RPBE ΔSCF on r2SCAN+rVV10 geometries run on bare Mo(110), surface Mo atom (bonded to 10 Mo, and to F and Si of the adsorbate; level with the adsorbate-free surface's top heavy atom) beside intact adsorbed SiF2, coverage 0.89 per nm² (remark: its lab check passed, but had no case like this) finished: Mo 3d5/2 core-level binding energy (CLBE, Fermi-level reference, aligned to one measured peak) = 227.78 eV, ΔBE(Mo 3d5/2) vs. the substrate peak = -0.11 eV